Calculations on Pt2Ga3 [P-3m1] (r2SCAN structure) with hybrid DFT (HSE06) yield a mean Fermi velocity of 11.4 ×10⁵ m/s. Calculations on a Cl atom (in ClMoO2; bonded to Mo, and to Al of the surface) of reacted MoO2Cl2 (split into ClMoO2 (on Al and N) and Cl (on Al)) on bare (10$\bar{1}$0) face of AlN (at a coverage of 1.08/nm²) with r²SCAN+rVV10 (remark: other products may be lower) yield a bond length Cl-Mo of 2.71 Å, a bond length Cl-Al (to the surface) of 2.20 Å and a height above the adsorbate-free surface's top heavy atom of 2.2 Å. With LAK + Landauer transport, we obtain for W substituting for Al at the Σ3 (112)[1-10] symmetric tilt grain boundary in CsCl-type RuAl (2.29 solute atoms per nm²) (remark: the same calculation in r2SCAN missed its lab check on pure metals' clean boundaries; may not be converged) a specific resistance added to the clean boundary's of 0.137 fΩ m², a specific resistance of 0.834 fΩ m², a mean electron reflection probability of 53.2 % and a Landauer conductance per area of 0.6382 ×10¹⁵ S/m². Calculations on the reaction HfCp(NMe2)3 → Hf(C5H5)(NMe2)2* + NMe2* (HfCp(NMe2)3 = (cyclopentadienyl)tris(dimethylamido)hafnium) at a full inhibitor layer of trimethylamine (bound by NMe3 → C3H8N* + ½ H2; 3.4 per nm²) on bare tungsten(110) (lateral cell area: 1.48 nm²) with optB88-vdW//r²SCAN+rVV10 (remark: not checked against measurements; from a constrained structure, not a true saddle) yield a transition-state energy (relative to the separated reactants) of 3.17 eV, an activation barrier (from the adsorbed state) of 4.04 eV and a shift of the transition-state energy by the inhibitor (inhibited less uninhibited surface, each at its best site) of 5.40 eV. Calculations on interstitial H near the interface of Si4O5N2 on Si(001) (2.5 Å into the Si from interface 2, bonded to 2 Si at charge +1, bonded to 1 Si at charge -1, Fermi level at the VBM of Si, against H2 molecules) with HISS (remark: one site in one model; not checked against measurements) yield a formation energy (charge 0) of 1.34 eV. Calculations on single Zn atom on S-deficient freestanding monolayer 1H-MoS$_2$, two neighbouring S atoms removed from the top surface with r²SCAN+rVV10 (remark: not checked against measurements; assumes that the spin changes freely) yield a barrier to pass through the sheet from where it lands (from above) of 3.48 eV and a barrier to pass through the sheet from where it lands (from below) of 2.63 eV. With HSE06 on r²SCAN geometries, we obtain for GaAs (F-43m) at a substitutional Mg doping level of 8.1×10²⁰ cm⁻³ (Ga-site dopant fraction x = 3.7%) (neutral dopants on a regular lattice, r2SCAN cell of the dopant-free crystal, SOC off) (remark: not checked against measurements) an energy of the conduction valley at L relative to the band edge (undoped host) of 0.405 eV and a change on doping in the energy of the conduction valley at L relative to the band edge of 0.010 eV. Calculations on Ti at the Σ3 (111)[1-10] symmetric tilt grain boundary in fcc Ir (most stable site, one solute atom per 0.77 nm²) with DFT (r2SCAN) yield a shortest Ti-Ir distance from the solute of 2.69 Å, a Bader charge of the Ti solute of 1.62 e and a Voronoi volume of the Ti solute of 14.0 Å³. Calculations on an In atom (bonded to 6 O; 2.78 Å from the defect) at interstitial H (charge -1; as H on metal; nearest metals Zn at 1.7 Å, Zn at 1.7 Å, Ga at 2.2 Å, In at 2.8 Å and In at 3.0 Å) in InGaZnO$_4$ in the amorphous state with HSE06 on r²SCAN geometries (remark: such values missed their lab check, which had only other elements; a learned potential made the glass; usually not the lowest form at this charge) yield a quadrupole coupling C_Q of ¹¹⁵In of 182 MHz. With HSE06-D3(BJ)//r²SCAN+rVV10, we obtain for the reaction H(g) + Cl* → HCl(g) (abstraction by a radical) at a surface C atom on otherwise H-saturated 4H-SiC(000$\bar{1}$) (C-H at a neighbouring site, 0.98 nm² periodic surface cell) (remark: r2SCAN+rVV10 missed its lab check on barriers) an activation barrier (from the adsorbed state) of 0.12 eV, a transition-state energy (relative to the separated reactants) of 0.11 eV, a reverse barrier (from the adsorbed products) of 1.10 eV and an overall barrier (largest rise from any state to a later one, desorption included) of 0.21 eV. Calculations on Ti replacing Hf adjacent to the O self-interstitial in m-hafnium oxide (ground-state structure at each charge state q) with DFT (r2SCAN) (remark: not checked against measurements) yield a relaxation volume (charge +1, Fermi level at the valence band top) of 2.5 Å³ and a relaxation volume (charge +1, Fermi level at the conduction band bottom) of 3.4 Å³. With DFT (r2SCAN), we obtain for an O atom (bonded to 2 In, 1 Ga and 1 Zn at 1.95 to 2.27 Å) in amorphous multicomponent oxide with In, Ga and Zn cations in a mole ratio of 1:3:6 (defect-free quenched configuration #2) (remark: such values missed their lab check; a learned potential made the glass) a quadrupole coupling C_Q of ¹⁷O of 2.33 MHz and a field-gradient asymmetry η of 0.61.